First-principles data

crystal & symmetry & theory & remark & energy of mixing from BaCaNb2O6 and SrCaNb2O6 in the P4mm structure [meV/atom] \\
\hline
tetragonal ordered Ba₀.₂₅Sr₀.₂₅Ca₀.₅NbO₃ & I4mm & SevenNet-l3i5 (machine-learned potential) & doubtful: the cell and its end members may not have kept one structure & -0.042 \\